Calculated properties

Formula	Case	Method	Remark	¹⁷O C_Q [MHz]	Asymmetry parameter of the nuclear quadrupole interaction
amorphous In-Ga-Zn-O (In:Ga:Zn = 1:3:2)	O atom (bonded to 2 Ga and 1 Zn; 3.08 Å from the defect) at interstitial H (charge +1; as a hydroxyl; nearest metals Ga at 2.3 Å, Zn at 2.7 Å, In at 2.7 Å, Ga at 2.9 Å and In at 2.9 Å)	r2SCAN	such values missed their lab check; a learned potential made the glass	5.27	0.57